formula; space group; functional; remark; formation energy referenced to the Pbam phases of Cd₂SnO₄ and Cd₂SiO₄ [meV atom⁻¹]
Cd₄SnSiO₈; No. 10; SevenNet-l3i5 (machine-learned potential); doubtful: the cell and its end members may not have kept one structure; 20.90